DFT results

## TeSe2 (space group C2), (100) surface
r²SCAN+rVV10 results
ionization potential: 5.3 eV

## YN (yttrium mononitride) (space group P6₃/mmc, hexagonal)
r²SCAN+rVV10 results
density: 5.02 g/cm³
energy above competing phases: 129 meV/atom
cohesive energy: 6.48 eV/atom
experiment: YN (Fm-3m): cohesive energy 1197 kJ/mol, or 6.203 eV per atom (heats of formation); YN (cubic, Fm-3m): density 5.9 g/cm³ (theoretical (fully dense) density)